Simulation summary

Task: estimate the PBEsol on HSE06 geometries result for a Zn–Zn defect pair (Zn$_{Ga}$–Zn$_{Ga}$) in 3C-gallium monophosphide (charge -1, spin 1/2, about C2v symmetry, nucleus: P with 2 Ga at 2.32 Å and 2 Zn at 2.39 Å, with the most spin) (remark: probably depends on the cell's size; the isotropic part lacks core polarization; in a test radical the isotropic part was over 25% off the all-electron value).
Answer: isotropic ³¹P hyperfine coupling constant 30.6 MHz and axial hyperfine parameter b of phosphorus-31 (with A∥ = a + 2b) 54.2 MHz